Relaxed structures from a DFT study of F at the Σ3 (111)[1-10] symmetric tilt grain boundary (coherent twin) in fcc Ir

They can include metastable forms and reference structures, such as a clean host or a free molecule. Learned potentials proposed many of the starting structures, and made any amorphous part.

A bicrystal and its third vector (FIr143), relaxed in r2SCAN:
144
Lattice="8.1564 -4.7091 0 8.1564 4.7091 0 0 0 26.6153" pbc="T T T"
Ir 8.837 -3.532 0.003
Ir 2.041 -1.178 0
Ir 4.758 -1.177 -0.002
Ir 7.478 -1.176 0
Ir 10.196 -1.176 0
Ir 12.916 -1.177 -0.002
Ir 3.401 1.176 0
Ir 6.118 1.177 0
Ir 8.837 1.176 -0.002
Ir 11.556 1.176 0
Ir 14.274 1.176 0
Ir 7.476 3.531 0
Ir 7.479 -4.317 2.227
Ir 3.4 -1.963 2.23
Ir 6.117 -1.962 2.229
Ir 8.837 -1.964 2.226
Ir 11.557 -1.962 2.229
Ir 2.039 0.393 2.226
Ir 4.76 0.392 2.23
Ir 7.477 0.393 2.23
Ir 10.197 0.393 2.23
Ir 12.915 0.392 2.23
Ir 6.118 2.746 2.23
Ir 8.837 2.745 2.229
Ir 4.759 -2.747 4.438
Ir 7.478 -2.748 4.436
Ir 10.196 -2.748 4.436
Ir 0.681 -0.393 4.436
Ir 3.397 -0.392 4.434
Ir 6.118 -0.394 4.438
Ir 8.837 -0.395 4.434
Ir 11.556 -0.394 4.438
Ir 14.277 -0.392 4.434
Ir 4.758 1.962 4.438
Ir 7.478 1.962 4.438
Ir 10.196 1.962 4.438
Ir 8.837 -3.532 6.656
Ir 2.042 -1.179 6.657
Ir 4.764 -1.181 6.668
Ir 7.478 -1.176 6.657
Ir 10.197 -1.176 6.657
Ir 12.911 -1.181 6.668
Ir 3.402 1.176 6.657
Ir 6.118 1.177 6.659
Ir 8.837 1.182 6.668
Ir 11.556 1.177 6.659
Ir 14.273 1.176 6.657
Ir 7.476 3.53 6.657
Ir 7.479 -4.317 8.873
Ir 3.398 -1.962 8.88
Ir 6.127 -1.968 8.901
Ir 8.837 -1.964 8.873
Ir 11.548 -1.968 8.901
Ir 2.04 0.392 8.873
Ir 4.757 0.393 8.88
Ir 7.478 0.39 8.88
Ir 10.197 0.39 8.88
Ir 12.917 0.393 8.88
Ir 6.12 2.747 8.88
Ir 8.837 2.756 8.901
Ir 7.444 -2.728 11.066
Ir 10.231 -2.728 11.065
Ir 3.378 -0.38 11.108
Ir 6.115 -0.388 11.089
Ir 8.837 -0.419 11.108
Ir 11.56 -0.388 11.089
Ir 14.297 -0.38 11.108
Ir 4.766 1.962 11.089
Ir 7.475 1.955 11.089
Ir 10.2 1.955 11.089
Ir 12.909 1.962 11.089
Ir 8.837 4.277 11.066
F 8.837 -3.534 12.816
Ir 4.754 -1.175 13.308
Ir 7.471 -1.167 13.32
Ir 10.204 -1.167 13.32
Ir 12.92 -1.175 13.308
Ir 3.413 1.177 13.32
Ir 6.119 1.177 13.31
Ir 8.837 1.171 13.308
Ir 11.556 1.177 13.31
Ir 14.262 1.177 13.32
Ir 7.472 3.52 13.32
Ir 10.203 3.52 13.32
Ir 7.493 -2.756 15.499
Ir 10.182 -2.756 15.499
Ir 4.762 -2.742 15.532
Ir 0.681 -0.376 15.5
Ir 3.375 -0.379 15.515
Ir 6.115 -0.398 15.532
Ir 8.837 -0.421 15.515
Ir 11.56 -0.398 15.532
Ir 14.299 -0.379 15.515
Ir 4.756 1.967 15.532
Ir 7.484 1.961 15.532
Ir 10.19 1.961 15.532
Ir 7.481 -4.316 17.731
Ir 6.117 -1.962 17.735
Ir 8.837 -1.966 17.731
Ir 11.557 -1.962 17.735
Ir 2.037 0.393 17.731
Ir 4.755 0.397 17.733
Ir 7.475 0.386 17.733
Ir 10.199 0.386 17.733
Ir 12.919 0.397 17.733
Ir 6.125 2.747 17.733
Ir 8.837 2.745 17.735
Ir 11.55 2.747 17.733
Ir 4.764 -1.181 19.944
Ir 12.91 -1.181 19.944
Ir 8.837 1.183 19.944
Ir 6.12 -3.533 19.96
Ir 8.837 -3.532 19.951
Ir 2.04 -1.176 19.96
Ir 7.48 -1.179 19.96
Ir 10.195 -1.179 19.96
Ir 3.398 1.176 19.96
Ir 6.118 1.177 19.96
Ir 11.556 1.177 19.96
Ir 7.478 3.534 19.96
Ir 4.759 -2.747 22.178
Ir 7.478 -2.748 22.181
Ir 10.196 -2.748 22.181
Ir 0.681 -0.392 22.181
Ir 3.401 -0.394 22.177
Ir 6.118 -0.394 22.178
Ir 8.837 -0.391 22.177
Ir 11.556 -0.394 22.178
Ir 14.273 -0.394 22.177
Ir 4.758 1.962 22.178
Ir 7.479 1.962 22.178
Ir 10.196 1.962 22.178
Ir 7.478 -4.317 24.389
Ir 3.4 -1.963 24.384
Ir 6.118 -1.963 24.386
Ir 8.837 -1.964 24.389
Ir 11.556 -1.963 24.386
Ir 2.039 0.392 24.389
Ir 4.759 0.392 24.384
Ir 7.478 0.392 24.384
Ir 10.196 0.392 24.384
Ir 12.915 0.392 24.384
Ir 6.118 2.747 24.384
Ir 8.837 2.747 24.387

A bicrystal and its third vector (FIr59), relaxed in r2SCAN:
60
Lattice="4.0782 2.3546 -0.0004 -5.4376 4.7091 0.0003 -0.0021 -0.001 26.6095" pbc="T T T"
Ir -2.03 2.755 2.223
Ir 0.689 2.752 2.221
Ir 3.409 2.753 2.215
Ir -3.389 5.107 2.221
Ir -0.669 5.105 2.222
Ir -0.67 1.966 4.426
Ir 2.049 1.967 4.431
Ir -4.75 4.323 4.426
Ir -2.03 4.32 4.432
Ir 0.688 4.323 4.431
Ir 2.048 3.535 6.643
Ir -2.031 5.892 6.643
Ir 0.682 1.178 6.663
Ir -3.383 3.532 6.657
Ir -0.671 3.545 6.657
Ir -2.032 2.75 8.879
Ir 0.692 2.75 8.868
Ir 3.407 2.752 8.871
Ir -3.389 5.11 8.868
Ir -0.673 5.105 8.878
Ir -0.675 1.978 11.06
Ir 2.062 1.975 11.093
Ir -4.742 4.312 11.061
Ir -2.053 4.334 11.094
Ir 0.688 4.296 11.093
F 0.324 0.981 13.287
Ir -3.354 3.528 13.296
Ir 1.99 3.485 13.297
Ir -0.661 3.575 13.295
Ir -2.105 5.868 13.297
Ir -0.68 1.975 15.53
Ir 2.057 1.973 15.5
Ir -4.748 4.311 15.529
Ir -2.057 4.331 15.5
Ir 0.683 4.295 15.5
Ir -2.037 2.748 17.714
Ir 0.687 2.748 17.723
Ir 3.403 2.75 17.721
Ir -3.394 5.108 17.723
Ir -0.678 5.103 17.714
Ir 0.678 1.177 19.929
Ir -3.387 3.53 19.936
Ir -0.676 3.543 19.935
Ir 2.044 3.533 19.949
Ir -2.036 5.89 19.948
Ir -0.674 1.964 22.166
Ir 2.045 1.966 22.161
Ir -4.754 4.321 22.166
Ir -2.034 4.319 22.162
Ir 0.684 4.321 22.161
Ir 0.685 2.75 24.371
Ir -2.035 2.753 24.37
Ir 3.405 2.751 24.377
Ir -3.394 5.105 24.371
Ir -0.672 5.103 24.369
Ir 0.683 1.179 26.6
Ir -3.391 3.534 26.601
Ir -0.674 3.537 26.601
Ir 2.045 3.534 26.601
Ir -2.035 5.89 26.601

A bicrystal and its third vector (FIr35), relaxed in r2SCAN:
36
Lattice="4.0782 -2.3546 0 4.0782 2.3546 0 0.0001 -0.0001 26.566" pbc="T T T"
Ir 3.403 -1.958 2.224
Ir 2.035 0.396 2.224
Ir 4.758 0.389 2.224
Ir 0.68 -0.393 4.434
Ir 3.397 -0.39 4.434
Ir 6.119 -0.39 4.434
Ir 2.039 -1.176 6.65
Ir 4.758 -1.176 6.68
Ir 3.399 1.179 6.65
Ir 3.398 -1.961 8.88
Ir 2.04 0.394 8.88
Ir 4.758 0.395 8.88
Ir 3.342 -0.358 11.074
Ir 6.175 -0.358 11.074
Ir 4.758 1.898 11.074
F 4.759 -1.177 12.92
Ir 2.04 -1.176 13.305
Ir 3.399 1.179 13.305
Ir 0.68 -0.391 15.461
Ir 3.399 -0.391 15.461
Ir 6.118 -0.391 15.461
Ir 2.045 0.391 17.681
Ir 4.758 0.4 17.681
Ir 7.472 0.391 17.681
Ir 2.039 -1.176 19.913
Ir 4.758 -1.176 19.866
Ir 3.399 1.179 19.913
Ir 0.68 -0.389 22.122
Ir 3.401 -0.392 22.122
Ir 6.116 -0.392 22.122
Ir 3.402 -1.959 24.332
Ir 2.036 0.395 24.332
Ir 4.758 0.39 24.332
Ir 2.039 -1.176 26.563
Ir 4.758 -1.176 26.558
Ir 3.399 1.178 26.563
